Calculated properties

- cubic Y2O3 [Ia-3], Ge on Y's site next to Si on Y's site, charge +2, C1 symmetry, local vibrational mode: the 2nd highest of 4 found about its light atoms: DFT-r2SCAN fraction of the mode's kinetic energy localized on the defect's Si atom 0.43, fraction of the mode's kinetic energy on an O atom 1.69 Å from the defect's Si (largest fraction among 3 such atoms) 0.25, fractional contribution to the mode's kinetic energy from the 2nd largest contributor of 3 oxygen atoms 1.69 Å from the defect's silicon 0.15, mode kinetic energy fraction on O at 1.69 Å from the defect Si atom (3rd highest value among 3 such neighbors) 0.10, angle of the mode eigenvector to a ⟨100⟩ axis at the defect's silicon atom 20 °
- wurtzite GaN [P63mc], B on Ga's site next to interstitial N, charge +3, Cs symmetry, local vibrational mode: the 2nd highest of 13: DFT-r2SCAN fraction of the mode's kinetic energy localized on the defect's B atom 0.67, fraction of the mode's kinetic energy on one N atom 1.45 Å from the defect B atom 0.16, fraction of the mode's kinetic energy on one N atom 1.46 Å from the defect B atom 0.15, vibration angle of the defect's B atom with respect to the c-axis 34 °
- 4H-SiC, substitutional Cl on the C site adjacent to a Si antisite on the C site, 4H polytype, charge +2, Cs symmetry, local vibrational mode: the 2nd highest of 2, in a phonon gap: DFT-r2SCAN fraction of the mode's kinetic energy localized on the defect's Si atom 0.44, fractional contribution to the mode's kinetic energy from one Si neighbor 2.14 Å from the defect Si (top contributor of 2 such neighbors) 0.20, fractional contribution to the mode kinetic energy from the lesser contributor of 2 silicon atoms 2.14 Å from the defect's silicon 0.16, vibration angle of the defect's Si atom with respect to the c-axis 87 °
- θ-Al2O3 [C2/m], Ga on Al's site next to interstitial H, charge +1, C1 symmetry, local vibrational mode: the highest of 3, mainly a stretch of O-H: DFT-r2SCAN fraction of the mode's kinetic energy localized on the defect's H atom 0.89, fraction of the mode's kinetic energy on one O atom 1.09 Å from the defect H atom 0.08
- wurtzite AlN, substitutional B on the Al site adjacent to substitutional Mg on the Al site, charge +1, Cs symmetry, local vibrational mode: the 2nd highest of 2: DFT-r2SCAN (remark: may lie within the host's longitudinal optical band) fraction of the mode's kinetic energy localized on the defect's B atom 0.54, fraction of the mode's kinetic energy on an N atom 1.54 Å from the defect's B (larger fraction of 2 such atoms) 0.11, KE(N)/KE(mode) for N at 1.54 Å from defect B (lower ratio of 2 such atoms) 0.09, fraction of the mode's kinetic energy on one N atom 1.48 Å from the defect B atom 0.05, vibration angle of the defect's B atom with respect to the c-axis 89 °
- cubic InP [F-43m, no. 216], substitutional Be on the In site adjacent to a P antisite on the In site, charge +1, Cs symmetry, local vibrational mode: the 12th highest of 14 found about its light atoms, in a phonon gap: DFT-r2SCAN (remark: further local modes may be missing; the cell may be too small) fraction of the mode's kinetic energy localized on the defect's Be atom 0.44, kinetic energy fraction of the mode localized on a P neighbor at 2.29 Å from the defect Be 0.17, mode KE fraction on one nearby In 0.08, fraction of the mode's kinetic energy on one P atom 2.28 Å from the defect P atom 0.03, fraction of the mode's kinetic energy on one P atom 2.29 Å from the defect P atom 0.02, greater of the fractional contributions to the mode kinetic energy from the 2 P neighbours 2.22 Å away from the Be of the defect 0.02
- HfO2 [Pca21], Ta on Hf's site next to interstitial H, charge 0, C1 symmetry, local vibrational mode: the 2nd highest of 3: DFT-r2SCAN fraction of the mode's kinetic energy localized on the defect's H atom 0.94, fraction of the mode's kinetic energy on one O atom 2.09 Å from the defect H atom 0.03
- tungstenite (WS2) [P6_3/mmc, no. 194], W vacancy adjacent to a H interstitial defect, 2H polytype, at the measured lattice, charge 0, Cs symmetry, local vibrational mode: the 2nd highest of 3, a bend or wag of H across its bond to S: DFT-r2SCAN fraction of the mode's kinetic energy localized on the defect's H atom 0.96, fraction of the mode's kinetic energy on one S atom 1.35 Å from the defect H atom 0.03, vibration angle of the defect's H atom with respect to the c-axis 47 °
- α-quartz GeO2 [P3_121, no. 152], substitutional Si on the Ge site, charge 0, C2 symmetry, local vibrational mode: the 8th highest of 10, in a phonon gap: DFT-r2SCAN fraction of the mode's kinetic energy on an O atom 1.62 Å from the defect's Si (larger fraction of 2 such atoms) 0.21, KE(O)/KE(mode) for O at 1.62 Å from defect Si (lower ratio of 2 such atoms) 0.21, fraction of the mode's kinetic energy localized on the defect's Si atom 0.19, fraction of the mode's kinetic energy on an O atom 1.63 Å from the defect's Si (larger fraction of 2 such atoms) 0.09, KE(O)/KE(mode) for O at 1.63 Å from defect Si (lower ratio of 2 such atoms) 0.09, fractional contribution of a nearby germanium atom to the kinetic energy of the mode (greater of 2 such contributions) 0.03
- zinc-blende CdTe [F-43m, no. 216], substitutional P on the Te site adjacent to a Te vacancy, charge +1, Cs symmetry, local vibrational mode: the 4th highest of 4 found about its light atoms, mostly of atoms other than the defect's P: DFT-r2SCAN (remark: may lie within the host's longitudinal optical band) kinetic energy fraction of the mode localized on a Cd neighbor at 2.46 Å from the defect P 0.14, greater of the fractional contributions to the mode kinetic energy from the 2 Cd neighbours 2.51 Å away from the P of the defect 0.10, fraction of the mode's kinetic energy on a Cd atom 2.51 Å from the defect's P atom (smaller fraction of 2 such atoms) 0.10, kinetic energy fraction of the mode localized on a Cd neighbor at 2.52 Å from the defect P 0.08, fractional contribution of a nearby tellurium atom to the kinetic energy of the mode (greater of 2 such contributions) 0.07, fraction of the mode's kinetic energy on a nearby Te atom (smaller contribution of 2 such atoms) 0.07
- beta-Ga2O3 [C2/m, no. 12], substitutional Ca on the Ga site adjacent to substitutional Si on the Ga site, charge 0, at a 6-fold site of Ga and a 4-fold site of Ga, C1 symmetry, local vibrational mode: the highest of 4, mainly a stretch of O-Si: DFT-r2SCAN fraction of the mode's kinetic energy on one O atom 1.61 Å from the defect Si atom 0.63, fraction of the mode's kinetic energy localized on the defect's Si atom 0.34
- cubic diamond (C), substitutional Mg atom adjacent to a H interstitial defect, charge 0, Cs symmetry, local vibrational mode: the 2nd highest of 2, a bend or wag of H across its bond to C: DFT-r2SCAN (remark: may depend on the cell's size and k-points) fraction of the mode's kinetic energy localized on the defect's H atom 0.47, kinetic energy fraction of the mode localized on a C neighbor at 1.04 Å from the defect H 0.27, fractional contribution of a nearby carbon atom to the kinetic energy of the mode (greater of 2 such contributions) 0.07, fraction of the mode's kinetic energy on a nearby C atom (smaller contribution of 2 such atoms) 0.07, angle of the mode eigenvector to a ⟨100⟩ axis at the defect's hydrogen atom 21 °
- zinc-blende ZnSe [F-43m, no. 216], H interstitial defect, charge -1, C2v symmetry, local vibrational mode: the 2nd highest of 3: DFT-r2SCAN (remark: the structure may be metastable in r2SCAN) fraction of the mode's kinetic energy localized on the defect's H atom 0.99, angle of the mode eigenvector to a ⟨100⟩ axis at the defect's hydrogen atom 1 °
- 2H-MoS2 [P6_3/mmc, no. 194], substitutional Se on the S site adjacent to a H interstitial defect, 2H polytype, at the measured lattice, charge 0, C1 symmetry, local vibrational mode: the highest of 3, mainly a stretch of S-H: DFT-r2SCAN fraction of the mode's kinetic energy localized on the defect's H atom 0.98, fraction of the mode's kinetic energy on one S atom 1.40 Å from the defect H atom 0.02, vibration angle of the defect's H atom with respect to the c-axis 44 °
- zinc-blende GaAs [F-43m, no. 216], substitutional N on the As site adjacent to a Ga vacancy, charge -3, C3v symmetry, local vibrational mode: the highest of 2, 2-fold degenerate: DFT-r2SCAN fraction of the mode's kinetic energy localized on the defect's N atom 0.92, fraction of the mode's kinetic energy on a Ga atom 1.93 Å from the defect's N atom (largest fraction among 3 such atoms) 0.03, 2nd largest fractional contribution to the mode kinetic energy among the 3 Ga neighbours 1.93 Å away from the N of the defect 0.03, 3rd largest fractional contribution to the mode kinetic energy among the 3 Ga neighbors 1.93 Å away from the N of the defect 0.03
- Cu2O [Pn-3m], Zn on Cu's site next to interstitial H, charge 0, C1 but nearly Cs symmetry, local vibrational mode: the 3rd highest of 3, in a phonon gap: DFT-r2SCAN (remark: the structure may be metastable in r2SCAN; may lie within the host's longitudinal optical band) fraction of the mode's kinetic energy localized on the defect's H atom 0.56, largest single-atom fractional contribution to the kinetic energy of the mode among 3 nearby oxygen atoms 0.14, squared amplitude of the normalised mass-weighted eigenvector on a nearby O atom (2nd largest value among 3 such atoms) 0.08, squared amplitude of the normalized mass-weighted eigenvector on a nearby O atom (3rd largest value among 3 such atoms) 0.07, angle of the mode eigenvector to a ⟨110⟩ axis at the defect's hydrogen atom 2 °
- monoclinic ZrO2, substitutional Al on the Zr site adjacent to substitutional Si on the Zr site, charge -1, C1 symmetry, local vibrational mode: the highest of 3: DFT-r2SCAN fraction of the mode's kinetic energy localized on the defect's Si atom 0.35, fraction of the mode's kinetic energy on one O atom 1.65 Å from the defect Si atom 0.29, fraction of the mode's kinetic energy on an O atom 1.66 Å from the defect's Si (larger fraction of 2 such atoms) 0.25, KE(O)/KE(mode) for O at 1.66 Å from defect Si (lower ratio of 2 such atoms) 0.02
- alpha-Ge, substitutional Si atom adjacent to a F interstitial defect, at the measured lattice, charge +1, C1 symmetry, local vibrational mode: the 2nd highest of 4, an asymmetric Ge-Si-Ge stretch: DFT-r2SCAN fraction of the mode's kinetic energy localized on the defect's Si atom 0.80, greater of the fractional contributions to the mode kinetic energy from the 2 Ge neighbours 2.37 Å away from the Si of the defect 0.12, fraction of the mode's kinetic energy on a Ge atom 2.37 Å from the defect's Si atom (smaller fraction of 2 such atoms) 0.05, angle of the mode eigenvector to a ⟨111⟩ axis at the defect's silicon atom 19 °
- zinc-blende GaSb, substitutional Si on the Sb site adjacent to a Sb vacancy, charge +2, Cs symmetry, local vibrational mode: the highest of 3, mainly a stretch of Ga-Si: DFT-r2SCAN fraction of the mode's kinetic energy localized on the defect's Si atom 0.79, kinetic energy fraction of the mode localized on a Ga neighbor at 2.38 Å from the defect Si 0.13, greater of the fractional contributions to the mode kinetic energy from the 2 Ga neighbours 2.42 Å away from the Si of the defect 0.03, fraction of the mode's kinetic energy on a Ga atom 2.42 Å from the defect's Si atom (smaller fraction of 2 such atoms) 0.03, angle of the mode eigenvector to a ⟨100⟩ axis at the defect's silicon atom 16 °
- wurtzite ZnO [P63mc], Mg on Zn's site next to interstitial Li, charge +1, Cs symmetry, local vibrational mode: the 5th highest of 5, in a phonon gap: DFT-r2SCAN fraction of the mode's kinetic energy on a Zn atom 2.47 Å from the defect's Li atom (smaller fraction of 2 such atoms) 0.03, vibration angle of the defect's Mg atom with respect to the c-axis 64 °
- zinc-blende AlAs [F-43m, no. 216], substitutional Be on the Al site adjacent to substitutional O on the As site, charge 0, C3v symmetry, local vibrational mode: the 6th highest of 7, in a phonon gap: DFT-r2SCAN fraction of the mode's kinetic energy localized on the defect's O atom 0.54, fractional contribution of a nearby arsenic atom to the kinetic energy of the mode (greater of 2 such contributions) 0.06, fraction of the mode's kinetic energy on a nearby As atom (smaller contribution of 2 such atoms) 0.06, fraction of the mode's kinetic energy on an Al atom 1.93 Å from the defect's O (largest fraction among 3 such atoms) 0.06, fractional contribution to the mode's kinetic energy from the 2nd largest contributor of 3 aluminum atoms 1.93 Å from the defect's oxygen 0.06, mode kinetic energy fraction on Al at 1.93 Å from the defect O atom (3rd highest value among 3 such neighbors) 0.06
- rutile SnO2 [P4_2/mnm, no. 136], substitutional Al on the Sn site adjacent to substitutional N on the O site, charge +4, C1 symmetry, local vibrational mode: the 3rd highest of 6 found about its light atoms, mainly a stretch of O-Al: DFT-r2SCAN (remark: the defect has a further local mode, which wasn't calculated) fraction of the mode's kinetic energy on one O atom 1.72 Å from the defect Al atom 0.56, fraction of the mode's kinetic energy localized on the defect's Al atom 0.29, mode KE fraction on one nearby O 0.07, vibration angle of the defect's Al atom with respect to the c-axis 90 °
- zinc-blende ZnS [F-43m, no. 216], substitutional P on the S site, charge -1, Td symmetry, local vibrational mode: the highest of 2, 3-fold degenerate: DFT-r2SCAN fraction of the mode's kinetic energy localized on the defect's P atom 0.74, fraction of the mode's kinetic energy on a Zn atom 2.26 Å from the defect's P atom (largest fraction among 4 such atoms) 0.05, 2nd largest fractional contribution to the mode kinetic energy among the 4 Zn neighbours 2.26 Å away from the P of the defect 0.05, 3rd largest fractional contribution to the mode kinetic energy among the 4 Zn neighbors 2.26 Å away from the P of the defect 0.05, fraction of the mode's kinetic energy on a Zn atom 2.26 Å from the defect's P atom (4th largest fraction among 4 such atoms) 0.05